DFT-r2SCAN predicts that a Zn atom (bonded to 4 O; 3.39 Å from the defect) at an O vacancy (charge +2; the missing O was bonded to 2 Ga and 1 Zn; nearest metals Ga at 2.1 Å, Zn at 2.6 Å, Zn at 3.0 Å, Ga at 3.3 Å and Zn at 3.4 Å) in amorphous Ga-Zn oxide (Ga:Zn = 1:5) (remark: such values missed their lab check; a learned potential made the glass; the sign means little, as η is near 1) has a C_Q (e²qQ/h) of ⁶⁷Zn of -17.5 MHz and an electric-field-gradient (EFG) asymmetry η of 0.95.
HSE06 on r2SCAN geometries gives a Zn atom (bonded to 4 O; 3.73 Å from the defect) at an O vacancy holding one H (charge +1; as H on metal; the missing O was bonded to 4 Zn; nearest metals Zn at 1.9 Å, Zn at 2.0 Å, Zn at 2.0 Å, Zn at 2.6 Å and In at 3.0 Å) in a-InZnO (In:Zn = 1:5) (remark: such values missed their lab check; a learned potential made the glass) a C_Q (e²qQ/h) of ⁶⁷Zn of 16.0 MHz.